AgFe2S3 (No. 64) by mBEEF -> DOS near E_F (about ±0.4 eV) 0.619 states/eV per atom
AuGa6Y (No. 123) by DFT-HSE06 -> DOS near E_F (about ±0.4 eV) 0.216 states/eV per atom
AuPdTi6 (No. 200), neutral V(Pd) center, 32 atoms per supercell by OFR2 -> DOS near E_F (about ±0.4 eV) 1.209 states/eV per atom
inverse Heusler CoGeMn2 (No. 216), Zn(Mn) center (next to 4 Ge and 4 Mn), 1 of 16 replaced by DFT-r2SCAN (remark: doubtful: the run may have ended in a false, metastable or unconverged electronic or spin state) -> DOS near E_F (about ±0.4 eV) 0.452 states/eV per atom, electron spin polarization in an energy window around E_F -15.35 %, net spin magnetisation per cell 65.73 Bohr magnetons, max. atomic spin moment m_s 3.752 Bohr magnetons
Ta3Pt (Pm-3n), Cu substituting for Pt, 1 in 8 by r²SCAN+SOC -> DOS near E_F (about ±0.4 eV) 0.866 states/eV per atom
Zr4Pd2Bi3Sb3 (Fmm2) by DFT-r2SCAN -> DOS near E_F (about ±0.4 eV) 0.526 states/eV per atom
Co5Ni5Y2 (No. 47) by DFT-HSE06 (remark: doubtful: the cells may be in different spin or electronic states, so their differences needn't come from the stated change) -> DOS near E_F (about ±0.4 eV) 0.330 states/eV per atom, electron spin polarization in an energy window around E_F -28.72 %, max. atomic spin moment m_s 2.069 Bohr magnetons
In4N2PSb (No. 38), S(Sb) center, 1 of 4 replaced by MVS -> DOS near E_F (about ±0.4 eV) 0.083 states/eV per atom
Ag4Zn (No. 12), Mg(Zn) center, 1 of 7 replaced by vdW-DF2 -> DOS near E_F (about ±0.4 eV) 0.267 states/eV per atom
Mg4Pt2Y (No. 136) by DFT-HSE06 -> DOS near E_F (about ±0.4 eV) 0.442 states/eV per atom
CaHfMg14 (No. 123), neutral V(Mg) center (site 4 of 5), 32 atoms per supercell by mTASK -> DOS near E_F (about ±0.4 eV) 0.462 states/eV per atom
Ni4PdS8 (No. 216) by r²SCAN+rVV10 -> DOS near E_F (about ±0.4 eV) 0.426 states/eV per atom